Computed values

Crystal  Case  Theory  Remark  Trap energy ET − EV for the +3/+2 transition, with respect to the Al0.25Ga0.75N valence band [eV]
Al vacancy near the interface of a SiO2 layer on the polar faces of Al0.25Ga0.75N  3.9 Å inside Al0.25Ga0.75N from its N-polar (000-1) interface with SiO2 (interface 2), bonded to 4 N  HISS  one site in one model; a metastable level in HSE06; the defect moves or rebonds away from this site; not converged with the cell's size; the same calculation in HSE06 missed its lab check  1.52